Calculated properties

Calculations on a copper substitutional on yttrium in cubic yttrium sesquioxide (charge -2, on the Y site with 6 O at 2.25 to 2.33 Å, atom: Y with 6 O at 2.15 to 2.36 Å, 3.5 Å from the defect) with r2SCAN yield a ground-state partial charge on yttrium from Bader analysis of 2.20 e and a change in Y Bader charge relative to the perfect crystal of -0.01 e.